bare Mo(110), reaction WCl5 → WCl4* + Cl* (dissociative adsorption), 1.12 nm² cell by r²SCAN+rVV10 (remark: not checked against measurements) -> E_rxn (product vs. separated reactants) -6.49 eV, best-site reaction energy, separated reactants to product (best of the sites found) -7.39 eV
gas-phase reaction HF + Si(NH2)(OSiH3)3 → NH3 + SiF(OSiH3)3, second reactant: a molecular model of an amino group on oxide; surface modeled: silicon oxynitride by PBE0-D3(BJ)//ωB97X-D3(BJ) (remark: not checked against measurements) -> ΔrH(298 K) -78.0 kJ mol⁻¹
zinc-blende boron nitride, nitrogen vacancy, energetically preferred configuration in each charge state by HSE06 (remark: not checked against measurements) -> thermodynamic transition level ε(+1/0) relative to the valence band maximum at a hydrostatic volumetric strain of -1.5% 4.617 eV, thermodynamic transition level ε(+1/0) relative to the valence band maximum at a hydrostatic volumetric strain of +1.5% 4.653 eV, charge transition level ε(+1/0) relative to the VBM at -2% biaxial strain in the (001) plane, most favorable defect orientation 4.154 eV, (+1/0) charge transition level above the VBM at -1% strain under uniaxial stress along [110], most favorable defect orientation 4.490 eV, (+1/0) charge transition level above the VBM at +1% strain under uniaxial stress along [110], most favorable defect orientation 4.552 eV
α-AlF3(01-12) at its fivefold site, reaction Al* + PMe3(g) → Al(PMe3)* at a top Al atom (originally bonded to 5 F), 1.92 nm² cell by RPBE//r²SCAN+rVV10 (remark: not checked against measurements) -> reaction energy of the ligand's uptake -0.87 eV